crystal, symmetry, system, method, average distance from Al to its 13 nearest neighbors [Å]
orthorhombic Co4Pt2Al3Ga3, Pmmm, (2+2) SL, DFT-r2SCAN, 2.649